Computed values

Calculations on a Zn atom (bonded to 4 O at 1.87 to 2.11 Å) in low-density non-crystalline InGaZnO4 (mass density 4.75 g/cm³) (undefected host, quenched structure no. 3) with HSE06 on r²SCAN geometries (remark: such values missed their lab check; a learned potential made the glass) yield a zinc-67 quadrupolar coupling C_Q of -29.3 MHz.